First-principles data

formula; symmetry; method; formation enthalpy [eV/atom]
NaGdOSe; I-4m2; r2SCAN meta-GGA; -2.5
BaAg2SiTe2S2; C2; r2SCAN+rVV10; -0.8
La3ScAl8; R3m; r2SCAN meta-GGA; -0.5
TiMn2Ga4; I4/mmm; r2SCAN meta-GGA; -0.3
K2Rh2GeO6; C2/m; r2SCAN meta-GGA; -1.5
HfRhAl; Pnma; r2SCAN meta-GGA; -0.9
La2Pt4CuZn3; P-4m2; r2SCAN meta-GGA; -0.8
La3CoAl3Ge2; P-62m; r2SCAN meta-GGA; -0.7
HfZn12; I4/mmm; r2SCAN meta-GGA; -0.1
Ti3IrPtIn3; P-6; r2SCAN meta-GGA; -0.6
NaHfTe2; P-3m1; r2SCAN+rVV10; -1.0
Y6InAl2; Immm; r2SCAN meta-GGA; -0.4
KFeMo2O8; C2/c; r2SCAN+U; -2.0
Y2RhIr3; R-3m; r2SCAN meta-GGA; -0.9
Ni4Ir2In2C; P4/mmm; r2SCAN meta-GGA; -0.1
RbLaSeS; R3m; r2SCAN+rVV10; -2.1
MgMn4O4F6; P1; r2SCAN+U; -2.6
ReCoB; Pnma; r2SCAN meta-GGA; -0.2
Fe2Pd2Au; C2/m; r2SCAN meta-GGA; -0.1
Ni2HfGa; Fm-3m; r2SCAN meta-GGA; -0.6
Sr2Ag16In; R3m; r2SCAN meta-GGA; -0.1
La2PtAg; P21/m; r2SCAN meta-GGA; -0.8
Ti4PN2; Cmcm; r2SCAN meta-GGA; -1.6
Ti5Mn3; P4/mmm; r2SCAN meta-GGA; -0.1